{"formula": "orthorhombic Ru2Si", "sg": "Pnma", "xc": "MACE-MPA-0 (machine-learned potential)", "atomic volume [Å^3/atom]": 13.1}
{"formula": "Nb6CoRh", "sg": "P-4m2", "case": "2 + 2 superlattice", "xc": "GGA-PBEsol", "atomic volume [Å^3/atom]": 16.3}
{"formula": "orthorhombic LaPdGa2Ge", "sg": "Imm2", "xc": "GGA-PBEsol", "atomic volume [Å^3/atom]": 19.0}
{"formula": "tetragonal Ti2Nb2MoCo3", "sg": "P4mm", "case": "2 + 2 superlattice", "xc": "PBEsol+DMFT", "calculated energy band gap [eV]": 0.00}